Simulation summary

Q: What does HSE03 give for cubic ScZr<sub>3</sub>O in Pm-3m?
A: The density of states within about 0.4 eV of the Fermi level is 0.787 states/eV per atom.

Task: estimate the DFT (LDA) result for a neutral C-on-Si antisite (site 5 of 7) in rhombohedral Sn<sub>2</sub>Si<sub>7</sub>C in R3m (40 atoms/cell).
Answer: density of states within about 0.4 eV of the Fermi level 0.135 states/eV per atom

Q: What does DFT-r2SCAN give for hexagonal Ba<sub>2</sub>Pt<sub>3</sub>Zn<sub>6</sub> in P-62m?
A: The density of states within about 0.4 eV of the Fermi level is 0.381 states/eV per atom.

Q: What does DFT-PBEsol give for a substitutional In impurity at the Mo site in cubic Y<sub>2</sub>Mo<sub>2</sub>O<sub>7</sub> in Fd-3m (1 of 8 replaced)?
A: The density of states within about 0.4 eV of the Fermi level is 0.296 states/eV per atom, the spin polarisation near the Fermi level is 87.89 %, the net spin moment of the cell is 13 μB and the largest spin moment on one atom is 1.232 μB.

Task: estimate the DFT-r2SCAN result for monoclinic Zr<sub>5</sub>Ga<sub>2</sub>C<sub>3</sub> in C2/m.
Answer: density of states within about 0.4 eV of the Fermi level 0.295 states/eV per atom

Task: estimate the SOGGA result for neutral N in an interstitial position in hexagonal BaRh<sub>6</sub>Ge<sub>4</sub> in P-6m2 (33 atoms/cell).
Answer: density of states within about 0.4 eV of the Fermi level 0.425 states/eV per atom

Task: estimate the HISS result for a substitutional Tl impurity at the In site in TiAl3-type Pd<sub>3</sub>In (1 of 8 replaced).
Answer: density of states within about 0.4 eV of the Fermi level 0.254 states/eV per atom

Task: estimate the r2SCAN+SOC result for a neutral B vacancy in tetragonal W<sub>3</sub>B<sub>2</sub> in P4/mbm (30 atoms/cell).
Answer: density of states within about 0.4 eV of the Fermi level 0.417 states/eV per atom

Task: estimate the HSEsol result for a substitutional Zr impurity at the Hf site in monoclinic Hf<sub>2</sub>V<sub>2</sub>C<sub>3</sub> in C2/m (1 of 10 replaced).
Answer: density of states within about 0.4 eV of the Fermi level 0.282 states/eV per atom

Q: What does DFT (LDA) give for monoclinic NbRh in P2/m?
A: The density of states within about 0.4 eV of the Fermi level is 0.973 states/eV per atom.

Q: What does DFT-PBEsol give for In substituting for Ga in Hf2GaC in P63/mmc (1 in 8)?
A: The density of states within about 0.4 eV of the Fermi level is 0.312 states/eV per atom.

Task: estimate the DFT-PBEsol result for cubic TiN in Pm-3m.
Answer: density of states within about 0.4 eV of the Fermi level 0.792 states/eV per atom

Q: What does DFT-HSE06 give for a substitutional Ta impurity at the Zr site (site 1 of 2) in monoclinic ordered Hf<sub>0.2</sub>Zr<sub>0.8</sub>C in C2/m (1 of 12 replaced)?
A: The density of states within about 0.4 eV of the Fermi level is 0.115 states/eV per atom.

Task: estimate the DFT-r2SCAN result for a neutral Mn-on-Ti antisite in full-Heusler TiMn<sub>2</sub>Al (32 atoms/cell) (remark: doubtful: the run may have ended in a false, metastable or unconverged electronic or spin state).
Answer: density of states within about 0.4 eV of the Fermi level 0.663 states/eV per atom, spin polarisation near the Fermi level -5.64 %, net spin moment of the cell 31.27 μB and largest spin moment on one atom 2.755 μB

Q: What does optPBE-vdW give for monoclinic Ni<sub>4</sub>AgCu<sub>4</sub>Sn<sub>3</sub> in Cm?
A: The density of states within about 0.4 eV of the Fermi level is 0.527 states/eV per atom.

Task: estimate the DFT-PBEsol result for a neutral Ni-on-Cu antisite (site 1 of 2) in tetragonal Zr<sub>2</sub>RhNiCu<sub>2</sub>In<sub>2</sub> in P-4m2 (32 atoms/cell).
Answer: density of states within about 0.4 eV of the Fermi level 0.590 states/eV per atom

Task: estimate the TM result for a neutral Al-on-Pt antisite (next to 2 Al, 1 Ge, 4 Pt and 4 Sc) in Sc2Pt4AlGe in Amm2 (24-atom cell).
Answer: density of states within about 0.4 eV of the Fermi level 0.342 states/eV per atom

Task: estimate the DFT-r2SCAN result for a substitutional As impurity at the Sn site (site 1 of 4) in trigonal Si<sub>3</sub>GeSn<sub>2</sub> in P3m1 (1 of 12 replaced).
Answer: density of states within about 0.4 eV of the Fermi level 0.176 states/eV per atom

Task: estimate the DFT-PBEsol result for tetragonal NiPd<sub>3</sub>Si<sub>4</sub> in I4mm.
Answer: density of states within about 0.4 eV of the Fermi level 0.279 states/eV per atom, highest zone-centre vibration of the computed cell 372.4 cm⁻¹ and energy of mixing from NiSi and PdSi in the Pmmn structure 30.04 meV/atom

Task: estimate the MN15-L result for 3R-NbSe<sub>2</sub> in R3m.
Answer: density of states within about 0.4 eV of the Fermi level 0.720 states/eV per atom

Task: estimate the DFT-HSE06 result for a substitutional Hg impurity at the In site (site 2 of 3) in hexagonal Pt<sub>3</sub>In<sub>2</sub> in P6<sub>3</sub>/mmc (1 of 16 replaced).
Answer: density of states within about 0.4 eV of the Fermi level 0.200 states/eV per atom

Q: What does BEEF-vdW give for a neutral Sn-on-Ge antisite (site 1 of 2) in tetragonal ordered Y<sub>4</sub>Ge<sub>2.5</sub>Sn<sub>0.5</sub> in I-4 (28 atoms/cell)?
A: The density of states within about 0.4 eV of the Fermi level is 0.455 states/eV per atom.

Task: estimate the DFT-HSE06 result for a substitutional Sn impurity at the Pb site in trigonal Ti<sub>6</sub>Pb<sub>2</sub>O in P-3m1 (1 of 6 replaced).
Answer: density of states within about 0.4 eV of the Fermi level 0.605 states/eV per atom

Q: What does DFT-HSE06 give for Y6NiIn2 in P-62m?
A: The density of states within about 0.4 eV of the Fermi level is 0.955 states/eV per atom.

Q: What does DFT-r2SCAN give for a neutral As-on-Mo antisite (site 1 of 2) in K2Mo3As3 in P-6m2 (32-atom cell)?
A: The density of states within about 0.4 eV of the Fermi level is 0.489 states/eV per atom.

Q: What does DFT-HSE06 give for AuCu4Si in C2/m?
A: The density of states within about 0.4 eV of the Fermi level is 0.280 states/eV per atom.

Q: What does DFT-HSE06 give for a neutral Ge vacancy (site 11 of 11) in triclinic ordered Sn<sub>0.3125</sub>Ge<sub>0.6875</sub> in P1 (48 atoms/cell) (remark: doubtful)?
A: The density of states within about 0.4 eV of the Fermi level is 0.145 states/eV per atom.

Q: What does HISS give for a neutral Zr vacancy in monoclinic Zr<sub>2</sub>Ti<sub>6</sub>Si<sub>7</sub>Ge in Cm (32 atoms/cell)?
A: The density of states within about 0.4 eV of the Fermi level is 0.333 states/eV per atom.

Q: What does DFT-HSE06 give for Ta substituting for Hf in Hf2Zr3Sb3 in P63/mcm (1 in 8)?
A: The density of states within about 0.4 eV of the Fermi level is 0.662 states/eV per atom.

Task: estimate the vdW-DF2 result for a neutral O vacancy (site 1 of 7) in monoclinic Ba<sub>2</sub>Zr<sub>6</sub>O<sub>13</sub> in C2/m (42 atoms/cell).
Answer: density of states within about 0.4 eV of the Fermi level 0.151 states/eV per atom

Q: What does DFT-HSE06 give for a substitutional O impurity at the N site (site 1 of 2) in hexagonal Zr<sub>3</sub>CN<sub>2</sub> in P-6m2 (1 of 12 replaced) (remark: doubtful: the average over energy may be far from the value at the Fermi level itself, and can even change the other way)?
A: The density of states within about 0.4 eV of the Fermi level is 0.213 states/eV per atom.

Q: What does r2SCAN+SOC give for monoclinic TaNbMo<sub>2</sub>C<sub>4</sub> in Cm?
A: The density of states within about 0.4 eV of the Fermi level is 0.512 states/eV per atom.